{"formula": "SrPbHfTiO6", "sg": "Pmmm", "xc": "BLYP", "remark": "doubtful: it includes the strain energy of another functional's geometry", "ΔH_mix relative to Sr2HfTiO6 (P4/mmm) and Pb2HfTiO6 (P4/mmm) [meV atom⁻¹]": -0.695}